Simulation summary

LDA run on ordered CsAl₀.₅Ga₀.₅F₄ (space group I4/mmm) (remark: doubtful: it includes the strain energy of another functional's geometry) finished: alloy formation enthalpy from the P4/mmm parent compounds CsAlF₄ and CsGaF₄ = 0.992 meV/atom